Computed values

formula, system, functional, remark, ⁶⁷Zn isotropic hf coupling [MHz], smallest-magnitude principal value of the ⁶⁷Zn hyperfine tensor [MHz], ⁶⁷Zn hyperfine tensor eigenvalue of second-largest magnitude [MHz], principal value of A(⁶⁷Zn) with the largest magnitude [MHz]
amorphous InGaZnO4, "Zn atom (neighbours O at 1.96, 2.01 and 2.10 Å; nearest metal Ga at 2.71 Å; 1.61 Å from the defect) at an O vacancy (charge +1; the missing O was bonded to 1 In, 1 Ga and 2 Zn; nearest metals Zn at 1.6 Å, Ga at 1.9 Å, Zn at 2.3 Å, In at 3.0 Å and Ga at 3.2 Å)", LAK on r2SCAN geometries, not checked against measurements; a learned potential made the glass; the structure isn't a minimum in HSE06; the isotropic part lacks core polarization; this form is never the stable one in HSE06, 258, 248, 251, 277